Computed values

## Al2Th (space group Fd-3m, No. 227), (311) facet
r2SCAN results
surface energy: 1.29 J/m^2

## Pd20Mn3P6 (space group Fm-3m, No. 225), (311) facet
r2SCAN results
surface energy: 1.46 J/m^2